{"formula": "2H-molybdenum disulfide", "case": "Rh incorporated on the Mo sublattice (Rh_Mo)", "xc": "DD-RSH-CAM", "remark": "less sure for a partly filled d or f shell; a charge may not be stable; a lower state may be missing", "transition level ε(-/2-) measured down from the CBM [eV]": 0.00}
{"formula": "vacancy of B beside O on N's site in free-standing monolayer h-BN", "xc": "r2SCAN+rVV10", "remark": "the conduction band edge is a weakly bound state; such values missed their lab check", "transition level ε(0/-) measured down from the CBM [eV]": 2.85}
{"formula": "F-doped amorphous Ga-Zn-O (one F_O, Ga:Zn = 1:5)", "case": "mean across sites", "xc": "HISS", "remark": "a learned potential made the glass; not checked against measurements; some of its traps are shallow in r2SCAN, and may ionise in a larger cell", "transition level ε(+/-) measured down from the CBM [eV]": -0.16}
{"formula": "O at an interstitial site in low-density amorphous InGaZnO4, ρ = 4.75 g cm⁻³", "case": "site where it relaxes to a peroxide ion in the 0 charge state, with one O coordinated to In at 2.17 and 2.25 Å and the other to Zn at 2.09 Å and In at 2.16 Å", "xc": "HSE06 (relaxed in HSE06)", "remark": "a learned potential made the glass; not checked against measurements, and a related check on crystals missed; one site in one model; includes a lasting rearrangement of the glass", "transition level ε(-/2-) measured down from the CBM [eV]": 1.66, "transition level ε(-/2-) measured from the VBM [eV]": 1.16}
{"formula": "orthorhombic germanium selenide", "case": "Hf incorporated on the Ge sublattice (Hf_Ge)", "xc": "DD-RSH-CAM", "remark": "spin-orbit coupling matters here, and is left out; a less sure level; less sure for a partly filled d or f shell", "transition level ε(+/0) measured down from the CBM [eV]": 0.19}
{"formula": "Cl on O's site in amorphous In-Ga-Zn oxide (In:Ga:Zn = 3:1:1)", "case": "at an O site originally bonded to In at 2.06 Å, In at 2.06 Å, In at 2.17 Å", "xc": "HISS", "remark": "a learned potential made the glass; not checked against measurements; one site in one model; one of its charges may have a lower form; includes a lasting rearrangement of the glass", "transition level ε(+/-) measured down from the CBM [eV]": -0.53}
{"formula": "V_O in a-In-Ga-Zn-O (In:Ga:Zn = 3:2:1)", "case": "mean of 3 O sites, each with 1 In + 2 Ga nearest neighbours", "xc": "HSE06", "remark": "a learned potential made the glass; not checked against measurements; the RPA puts such levels lower in energy; some of its traps are shallow in r2SCAN, and may ionise in a larger cell; at some sites another trap is over 1 eV lower", "transition level ε(2+/0) measured down from the CBM [eV]": -0.56}
{"formula": "tetragonal lead titanate", "case": "C incorporated on the Ti sublattice (C_Ti)", "xc": "DD-RSH-CAM", "transition level ε(0/2-) measured down from the CBM [eV]": 0.36}